Simulation summary

| crystal | symmetry | system | theory | remark | result |
|---|---|---|---|---|---|
| AlNiTa | Imma | - | PET-OMat-S (machine-learned potential) | without LO-TO splitting | highest optical phonon frequency at Γ 508 cm-1 |
| HfNiRhIn | F-43m | on the lattice of HfRuRhIn | rSCAN | - | total magnetic moment per atom 0.00 μ_B/atom |
| AlB2-type Ga2Ba | P6/mmm | - | PBEsol | - | resistivity ρ at 300 K 117.1 micro-ohm cm |
| Ba6Na2CdIn3 | Immm | - | BEEF-vdW | - | density of states within about 0.4 eV of the Fermi energy 0.918 states/eV per atom |
| Ti2PdPtZn2In2 | P-4m2 | - | r²SCAN | - | density ρ 9.570 g/cm^3; avg. NN distance r_NN 2.750 angstrom; lattice constant a 4.538 angstrom; cell length c 6.384 angstrom; mean distance between the platinum site and the 8 closest atoms 2.773 angstrom |
| Al3Zn2IrY3 | P-62m | - | HSE06 | - | density of states within about 0.2 eV of the Fermi energy 0.633 states/eV per atom |
| Y2Ag2Se3S | Cm | at 8 GPa | HSE06 | - | calculated bandgap 2.25 eV |
| TlHgCuTe3 | Cm | - | PBEsol | - | lowest zone-center optical phonon frequency (negative if imaginary) 26.56 cm-1; average lattice thermal conductivity at 300 K 2.251 W/(m·K); isotopically pure lattice thermal conductivity κ_pure at 300 K, averaged over x, y and z 2.259 W/(m·K) |